Simulation summary

compound	space group	theory	volume [Å³ per atom]
monoclinic BeZn3S3Se	Cm	SevenNet-l3i5 (machine-learned potential)	20